DFT-r2SCAN gives a Ga atom (bonded to 4 O; to 5 O without the defect; 2.70 Å from the defect) at an O vacancy (charge +2; the missing O was bonded to 1 In, 1 Ga and 2 Zn; nearest metals Zn at 1.8 Å, Zn at 1.8 Å, Ga at 2.7 Å, In at 3.0 Å and Zn at 3.0 Å) in amorphous InGaZnO4 (cooled at 3 K/ps) (remark: not checked against measurements; a learned potential made the glass; includes a lasting rearrangement of the glass; without the cell's charged background, about 0.2 eV higher per unit of positive charge; with the core hole its sign may differ) a Ga 1s BE shift (initial state only) vs. mean Ga BE of the defect-free film of 0.54 eV and a Ga 1s binding energy shift in the initial-state approximation, relative to the same atom without the defect of 0.32 eV.